Simulation summary

Within HSE06 with spin-orbit coupling where it matters, over all directions, cubic beryllium zinc carbide (BeZnC) (No. 216) is found to have an electron effective mass of 0.34 m0. Within r²SCAN, without spin-orbit coupling, over all directions, tetragonal Ca₃Al₂Ge₃O₁₂ (No. 142) is found to have an electron effective mass of 0.43 m0. Within r²SCAN, MgSeO4 (Imma) is found to have an electron effective mass of 0.51 m0. triclinic HgGeF₆ (No. 2) was studied in HSE06 with spin-orbit coupling where it matters, where its electron effective mass equals 0.47 m0. Within r²SCAN, without spin-orbit coupling, over all directions, SrAc2H4S2 (I4/mmm) is found to have an electron effective mass of 1.00 m0. Within HSE06 with spin-orbit coupling where it matters, over all directions, hexagonal rubidium sodium niobium selenide (RbNaNb₂Se₄) (No. 194) (carriers: electrons) is found to have an electron effective mass of 0.77 m0. rhombohedral mercury tin fluoride (HgSnF₆) (No. 148) was studied in HSE06 with spin-orbit coupling where it matters, where its electron effective mass equals 0.53 m0. Within HSE06 with spin-orbit coupling where it matters, over all directions, monoclinic BaCa₂MgCd₅AsP₅ (No. 8) (carriers: electrons) is found to have an electron effective mass of 0.14 m0. cubic K₂TiTeO₆ (No. 225) was studied in r²SCAN, without spin-orbit coupling, over all directions, where its electron effective mass equals 0.45 m0. triclinic Hf₂ON₂ (No. 1) was studied in r²SCAN, where its electron effective mass equals 0.68 m0. Within r²SCAN, without spin-orbit coupling, over all directions, orthorhombic Ca₂OBr₂ (No. 62) is found to have an electron effective mass of 0.43 m0. hexagonal indium selenide (In₂Se₃) (No. 186) was studied in HSE06 with spin-orbit coupling where it matters, over all directions, where its electron effective mass equals 0.36 m0. Experimentally, In2Se3 (phase not stated) has an electron mass of 0.24 m_e. hexagonal calcium copper phosphide (CaCuP) (No. 194) was studied in HSE06 with spin-orbit coupling where it matters, over all directions, where its electron effective mass equals 0.73 m0. chalcopyrite CdSiAs2 (I-42d) was studied in HSE06 with spin-orbit coupling where it matters, over all directions, where its electron effective mass equals 0.09 m0. Within r²SCAN, without spin-orbit coupling, over all directions, orthorhombic actinium chromium sulfide (AcCrS₃) (No. 62) is found to have an electron effective mass of 0.94 m0.